DFT results

MgAu2GeO4 in I-4, no. 82, on the lattice of MgAg2GeO4; DFT-PBEsol; frequency of the lowest Γ-point optical mode (negative values denote imaginary frequencies): -126.3 cm^-1
BVO4 in I-4; DFT-r2SCAN; frequency of the lowest Γ-point optical mode (negative values denote imaginary frequencies): 116.3 cm^-1
CoPt2Cu in P4/mmm, no. 123; HSE12s; frequency of the lowest Γ-point optical mode (negative values denote imaginary frequencies): 73.98 cm^-1
CuAu-ordered copper aluminum diselenide; PET-MAD-S 1.6+D3(BJ) (machine-learned potential); frequency of the lowest Γ-point optical mode (negative values denote imaginary frequencies): 72.63 cm^-1